DFT results

| Formula | Space group | Case | Theory | Remark | Highest-frequency Γ mode without LO–TO splitting [cm⁻¹] |
|---|---|---|---|---|---|
| ordered Ga0.2Al0.8N | Immm, orthorhombic | -1.5% uniaxial strain along [010] | r2SCAN meta-GGA | without LO-TO splitting | 796 |
| Na1 Rh1 Se2 | R-3m, rhombohedral | - | PET-MAD-S 1.6 (machine-learned potential) | without LO-TO splitting | 221 |
| Cu1 In1 | P63/mmc, hexagonal | at 5 GPa | r2SCAN meta-GGA | without LO-TO splitting | 271 |
| Al1 Ga1 S2 Se1 Te1 Zn1 | P1, triclinic | - | r2SCAN meta-GGA | without LO-TO splitting | 429 |
| KGaSSe | R3m | on the lattice of TlGaSSe | rVV10 | without LO-TO splitting | 259 |
| Lu4C3 | I-43d | - | SevenNet-l3i5 (machine-learned potential) | without LO-TO splitting | 536 |
| Ca4 Zn1 | I4/m, tetragonal | on the lattice of Sr4Zn | PET-OMAD-S (machine-learned potential) | without LO-TO splitting | 118 |
| As1 Au3 Se4 | P-43m, cubic | - | r2SCAN meta-GGA | without LO-TO splitting | 146 |
| In2Al3As4Sb | R3m | - | PET-OMAD-S (machine-learned potential) | without LO-TO splitting | 359 |
| MoRhCu | Imm2 | - | HSE06 hybrid DFT | without LO-TO splitting | 252 |
| Co2 Ir1 Ti3 | P4/mmm, tetragonal | - | GGA-PBEsol | without LO-TO splitting | 294 |
| YNiHgGe2 | I-4m2 | on the lattice of YNiHgSi2 | DFT-LDA | without LO-TO splitting | 328 |